First-principles data

conversion of adsorbed Ir(acac)3 into adsorbed Ir(acac)2 plus adsorbed acac on Ir(211) covered beforehand with 1.1 acac per nm², 1.82 nm² cell, acac: acetylacetonate; RPBE//rev-vdW-DF2 (remark: DFT didn't follow the whole path; the reactant is unbound in this method, so this means little); activation barrier from the adsorbed reactant: 1.27 eV
the reaction Zn(C2H5)2* → Zn(C2H5)* + C2H5* on Rh(111) precovered with 5.0 C2H5 per nm², 1.01 nm² cell; optB88-vdW//rev-vdW-DF2 (remark: the same calculation in rev-vdW-DF2 missed its lab check on clean surfaces' barriers; an adsorbed state may be short-lived; only a state on top of the layer, and a chemisorbed one may have been missed; the saddle has no imaginary mode on a rigid slab; getting through the layer probably has a higher barrier; the saddle is mainly another motion than the bond's breaking); activation barrier from the adsorbed reactant: 0.32 eV